First-principles data

We ran HSE06 hybrid DFT on polar orthorhombic (Pca21) ZrO2 with Mg on 3.12% of the cation sites and Nb on 6.25% of the cation sites (cell and ions relaxed to zero stress, single Zr29Nb2MgO64 SQS cell) (remark: not checked against measurements) and found that its calculated energy band gap (counting any defect levels) is 4.76 eV.
We ran HSE06 on r2SCAN+rVV10 geometries on polar orthorhombic (Pca21) HfO2 with La on 3.12% of the cation sites and F on 1.56% of the anion sites (stress-free, single Hf31LaO63F special quasirandom structure, collective polarization reversal through the Pbcm intermediate with oxygen crossing the cation planes) and found that its calculated energy band gap (at the transition state) is 5.77 eV.
We ran r2SCAN+rVV10 on polar orthorhombic (Pca21) HfO2 with Nb on 3.12% of the cation sites and N on 1.56% of the anion sites (stress-free, one quasi-random Hf31NbO63N cell) (remark: not checked against measurements) and found that its calculated energy band gap (counting any defect levels) is 3.62 eV.
We ran r2SCAN meta-GGA on antipolar orthorhombic Pbca Hf0.5Zr0.5O2 with a carbon cation fraction of 6.25% (cell and ions relaxed to zero stress, single Hf15Zr15C2O64 SQS cell) (remark: not checked against measurements) and found that its calculated energy band gap (counting any defect levels) is 4.13 eV.
When the 180° wall between polar domains on the (11-20) plane of wurtzite MgSe (armchair domain wall between opposite polarities, +3% biaxial strain transverse to the polar axis) is calculated with r2SCAN+rVV10 (remark: not checked against measurements; small changes of the gap are unreliable), the calculated energy band gap (of a single domain, on the supercell's k-mesh) is 2.96 eV, the calculated energy band gap (with the walls, on the supercell's k-mesh) is 2.92 eV, the ΔE_VBM relative to a single domain is 0.05 eV and the ΔE_CBM (vs. single domain) is 0.00 eV.
We ran HSE06 on r2SCAN+rVV10 geometries on antipolar o-HfO2 (Pbca) containing 6.25% La and 6.25% Y on a cation basis plus compensating V_O on 3.12% of the O sublattice (cell and ions relaxed to zero stress, single Hf28La2Y2O62 SQS cell) (remark: not checked against measurements) and found that its calculated energy band gap (counting any defect levels) is 5.63 eV.
When polar orthorhombic (Pca21) HfO2 with Cr on 18.8% of the cation sites and compensating vacancies on 4.69% of the O sites (stress-free, one quasi-random Hf26Cr6O61 cell) is calculated with HSE06 hybrid DFT (remark: not checked against measurements), the calculated energy band gap (counting any defect levels) is 3.90 eV.
When vacancy-compensated HfO2:La (space group Pca21, 6.25 at.% La on a cation basis, 1.56% of O sites empty, dopants filling neighboring cation planes ⊥ c in turn) (no external stress, supercell composition Hf30La2O63) is calculated with DFT (PBEsol) (remark: not checked against measurements), the calculated energy band gap (counting any defect levels) is 3.26 eV.
When HfO2:Ge (18.8 cat%) in the monoclinic P21/c phase (cell and ions relaxed to zero stress, single Hf26Ge6O64 SQS cell) is calculated with HSE06 on r2SCAN+rVV10 geometries (remark: not checked against measurements; the monoclinic phase is strongly distorted), the calculated energy band gap (counting any defect levels) is 5.31 eV.
We ran DFT (PBEsol) on tetragonal P42/nmc HfO2 with Ce substituting 6.25% of the cations (in-plane lattice fixed to the polar phase's (111) plane at +3% biaxial strain, most stable orientation of this phase, one Hf30Ce2O64 special quasirandom structure) (remark: not checked against measurements; the tetragonal cell is distorted, and is tetragonal only on average) and found that its calculated energy band gap (counting any defect levels) is 2.12 eV.
When t-ZrO2:Mg (P42/nmc) with 3.12% Mg on the cation sublattice and 1.56% charge-compensating V_O on the O sublattice (in-plane lattice fixed to the polar phase's (111) plane at -2% biaxial strain, most stable orientation of this phase, one Zr31MgO63 special quasirandom structure) is calculated with DFT-LDA (remark: not checked against measurements), the calculated energy band gap (counting any defect levels) is 3.89 eV.
We ran DFT (PBEsol) on wurtzite-structure AlN containing 8.33 at.% strontium and 8.33 at.% tin relative to total cations (cell and ions relaxed to zero stress, single Al40Sr4Sn4N48 SQS cell) (remark: the same calculation in HSE06 missed its lab check) and found that its calculated energy band gap (counting any defect levels) is 1.73 eV.
When wurtzite-structure Al0.75Sc0.25N containing 4.17 at.% calcium and 4.17 at.% silicon relative to total cations (cell and ions relaxed to zero stress, single Al32Sc12Si2Ca2N48 SQS cell) is calculated with r2SCAN+rVV10 (remark: the same calculation in HSE06 missed its lab check), the calculated energy band gap (counting any defect levels) is 3.31 eV.
When the 4-formula-unit SrTiO3 perovskite supercell with 3 Ba substituted for Sr (lowest arrangement found, (001) film clamped to the lattice of SrRuO3, space group P4mm) is calculated with HSE06 on r2SCAN+rVV10 geometries (remark: not checked against measurements; for one orientation of the dopants), the calculated energy band gap is 3.39 eV.
When monoclinic (P21/c) HfO2 with Sc on 6.25% of the cation sites and compensating vacancies on 1.56% of the O sites (clamped to the polar phase's (001) plane at +3% biaxial strain, in its own lowest orientation, one quasi-random Hf30Sc2O63 cell) is calculated with HSE06 on r2SCAN+rVV10 geometries (remark: not checked against measurements), the calculated energy band gap (counting any defect levels) is 5.23 eV.
We ran HSE06 on r2SCAN+rVV10 geometries on orthorhombic HfO2 (space group Pbca, antipolar) (in-plane lattice fixed to the polar phase's (111) plane at +3% biaxial strain, most stable orientation of this phase) (remark: not checked against measurements) and found that its calculated energy band gap is 5.82 eV.